compound & space group & case & method & remark & result \\
\hline
α-quartz SiO2 & P3221 & interstitial Cu, charge +2, spin 1/2, about C1 symmetry, nucleus: O with 2 Si at 1.65 to 1.67 Å and 1 Cu at 2.26 Å, 2.26 Å from the atom with the most spin & DD-PBE0 on HSE06 geometries & the sign means little, as η is near 1 & ¹⁷O quadrupolar coupling constant CQ -4.75 MHz \\
rutile GeO2 & P42/mnm & vacancy of Ge, charge 0, spin 1, about Cs symmetry, nucleus: O with 3 Ge at 1.83 to 1.90 Å, 4.49 Å from the atom with the most spin, mean of 2 alike & r²SCAN on HSE06 geometries & a lower, rearranged state exists; the state is in doubt; the ground state is unsure & ¹⁷O quadrupolar coupling constant CQ 7.36 MHz; N↑ − N↓ in the atom's Voronoi cell 0.011 electrons \\
monoclinic ZrO2 & - & nitrogen incorporated on the oxygen sublattice, charge 0, spin 1/2, on the O site with 3 Zr at a mean 2.09 Å, about C1 symmetry, nucleus: O with 3 Zr at 2.05 to 2.15 Å, 2.83 Å from the atom with the most spin & DD-PBE0 on HSE06 geometries & this charge is never the stable one; the sign means little, as η is near 1 & ¹⁷O quadrupolar coupling constant CQ -0.47 MHz \\
tetragonal SrTiO3 & I4/mcm & Cu on Ti's site, charge -2, spin 1/2, about C1 symmetry, nucleus: O with 1 Ti at 1.82 Å, 1 Cu at 2.06 Å and 4 Sr at 2.56 to 2.91 Å, 2.06 Å from the atom with the most spin & r²SCAN on HSE06 geometries & some of the distortion may be the host's own & ¹⁷O quadrupolar coupling constant CQ -1.34 MHz; N↑ − N↓ in the atom's Voronoi cell 0.032 electrons \\